Simulation summary

r2SCAN+rVV10 predicts that Co on Pd(110) in pseudomorphic registry (remark: this method missed its lab check on wetting; the slab's magnetism may be an artefact) has an energy per atom to bury the first monolayer under the substrate's top layer of -0.09 eV. DFT-PBEsol gives Zn on Fe(100) in pseudomorphic registry (remark: the same calculation in r2SCAN+rVV10 missed its lab check on wetting; the program warned about an electronic state) an energy per atom to bury the first monolayer under the substrate's top layer of 1.15 eV. rev-vdW-DF2 gives pseudomorphic Nb on V(100) (remark: the same calculation in r2SCAN+rVV10 missed its lab check on wetting; a layer relaxed to another structure in this method) an energy per atom to bury the first monolayer under the substrate's top layer of 0.60 eV.